Simulation summary

r2SCAN+U run on Ba2FeNbO6 (space group P-3m1) finished: electron density of states mass = 1.4 m_e, effective density of conduction states at 300 K = 4.3e+19 per cm³, distance to the next conduction band of its spin = 0.04 eV, distance to the conduction bottom of the other spin = 0.26 eV, hole mass = 3.9 m_e, hole density of states mass = 3.9 m_e
r2SCAN+rVV10 run on HgZn2Te3 (space group Cc) finished: electron density of states mass = 0.078 m_e, effective density of conduction states at 300 K = 5.5e+17 per cm³, distance to the next conduction band = 0.51 eV, hole mass = 0.51 m_e, hole density of states mass = 1.2 m_e, effective density of valence states at 300 K = 3.2e+19 per cm³
r²SCAN run on orthorhombic CaZrO3 (space group Pnma) finished: electron density of states mass = 0.95 m_e, effective density of conduction states at 300 K = 2.3e+19 per cm³, distance to the next conduction band = 0.08 eV, hole mass = 2.7 m_e, hole density of states mass = 3.9 m_e, effective density of valence states at 300 K = 2e+20 per cm³
r2SCAN+rVV10 run on C4H4BrCsN2O3 (space group P21/c) finished: electron density of states mass = 10 m_e, effective density of conduction states at 300 K = 8.4e+20 per cm³, distance to the next conduction band = 0.00 eV, hole mass = 16 m_e, hole density of states mass = 9.9 m_e, effective density of valence states at 300 K = 7.8e+20 per cm³
r²SCAN run on GdZnSbO (space group P4/nmm) finished: electron density of states mass = 0.59 m_e, effective density of conduction states at 300 K = 1.1e+19 per cm³, distance to the next conduction band of its spin = 0.00 eV, hole mass = 0.33 m_e, hole density of states mass = 2.4 m_e, effective density of valence states at 300 K = 9.1e+19 per cm³
r²SCAN run on SrThF6 (space group Fm-3m) finished: electron density of states mass = 0.68 m_e, effective density of conduction states at 300 K = 1.4e+19 per cm³, distance to the next conduction band = 0.15 eV, hole mass = 2.3 m_e, hole density of states mass = 24 m_e, effective density of valence states at 300 K = 2.9e+21 per cm³
r2SCAN+U run on Li3FeAl2O6 (space group C2/m) finished: electron density of states mass = 11 m_e, effective density of conduction states at 300 K = 9.4e+20 per cm³, distance to the next conduction band of its spin = 0.00 eV, hole mass = 7.1 m_e, hole density of states mass = 17 m_e, effective density of valence states at 300 K = 1.7e+21 per cm³
r²SCAN run on MgInAlO4 (space group P4_122) finished: electron density of states mass = 0.34 m_e, effective density of conduction states at 300 K = 5e+18 per cm³, distance to the next conduction band = 2.01 eV, hole mass = 2.1 m_e, hole density of states mass = 2.9 m_e, effective density of valence states at 300 K = 1.2e+20 per cm³